DFT results

compound, space group, system, functional, remark, result
orthorhombic Bi1 Br2 Cl2 Li1, "Cmmm, no. 65", "2D sheet, 1 layer", PBE+D3(BJ), -, ⟨dNN⟩ 2.672 Å; thickness excluding van der Waals radii 4.202 Å; a 3.939 Å; lattice parameter b 8.582 Å
α-Li3N (11-20) surface, -, 12.6 Å film, PBEsol, -, ⟨dNN⟩ 1.947 Å; z_max − z_min of the slab's atomic positions 11.04 Å; minimum distance between any two atoms 1.877 Å
orthorhombic ordered Sc0.25In0.25Al0.5N (110) surface, "Imma, no. 74", 6.5 Å film, PBEsol, -, ⟨dNN⟩ 2.078 Å; z_max − z_min of the slab's atomic positions 4.621 Å; minimum distance between any two atoms 1.981 Å
β-tin Si, I41/amd, "(110) surface, 6.8 Å film", PBE, -, ⟨dNN⟩ 2.443 Å; z_max − z_min of the slab's atomic positions 5.077 Å; minimum distance between any two atoms 2.443 Å
orthorhombic B2 Co1 Fe1 (010) surface, "Pmc2_1, no. 26", 7.8 Å film, PBEsol, -, ⟨dNN⟩ 1.911 Å; z_max − z_min of the slab's atomic positions 6.728 Å; minimum distance between any two atoms 1.709 Å
rhombohedral ordered PbS0.6Te0.4 (11-20) surface, "R-3m, no. 166", 8.6 Å film, PBEsol, -, ⟨dNN⟩ 2.821 Å; z_max − z_min of the slab's atomic positions 7.126 Å; minimum distance between any two atoms 2.722 Å
tetragonal La1 P2 Ru2 (100) surface, "I4/mmm, no. 139", 8.1 Å film, PBE, -, ⟨dNN⟩ 2.473 Å; z_max − z_min of the slab's atomic positions 6.395 Å; minimum distance between any two atoms 2.291 Å
SrPtZnGa, R3m, "(11-20) surface, 10.9 Å film", PBEsol, -, ⟨dNN⟩ 2.654 Å; z_max − z_min of the slab's atomic positions 9.165 Å; minimum distance between any two atoms 2.460 Å
CuAu-type NiPt (110) surface, -, 11.5 Å film, PBE, -, ⟨dNN⟩ 2.607 Å; z_max − z_min of the slab's atomic positions 9.560 Å; minimum distance between any two atoms 2.576 Å
rhombohedral ordered In0.5Ga0.5Se0.5Te0.5, "R3m, no. 160", "2D sheet, 1 layer", r2SCAN+D3(BJ), -, ⟨dNN⟩ 2.634 Å; thickness excluding van der Waals radii 5.144 Å; a 4.043 Å
Co2GaSn, P4/mmm, "(110) surface, 4.3 Å film", PBE, -, ⟨dNN⟩ 2.552 Å; z_max − z_min of the slab's atomic positions 2.635 Å; minimum distance between any two atoms 2.501 Å
NiAs-type ZrTe (11-20) surface, -, 5.5 Å film, PBEsol, -, ⟨dNN⟩ 2.818 Å; z_max − z_min of the slab's atomic positions 4.124 Å; minimum distance between any two atoms 2.748 Å
FeSbS, P21/c, "(010) surface, 11.7 Å film", PBEsol, doubtful, ⟨dNN⟩ 2.264 Å; z_max − z_min of the slab's atomic positions 10.58 Å; minimum distance between any two atoms 2.106 Å
orthorhombic Co1 Fe2 Rh1 (001) surface, "Cmcm, no. 63", 8.3 Å film, PBE, -, ⟨dNN⟩ 2.455 Å; z_max − z_min of the slab's atomic positions 6.293 Å; minimum distance between any two atoms 2.365 Å
monoclinic ordered GaP0.25As0.5Sb0.25 (010) surface, "Cm, no. 8", 6.2 Å film, PBE, -, ⟨dNN⟩ 2.454 Å; z_max − z_min of the slab's atomic positions 4.923 Å; minimum distance between any two atoms 2.351 Å
trigonal S1 Sn1 Te1, "P3m1, no. 156", "2D sheet, 3 layers", r2SCAN+D3(BJ), -, ⟨dNN⟩ 2.727 Å; thickness excluding van der Waals radii 15.87 Å; avg. interlayer spacing 6.321 Å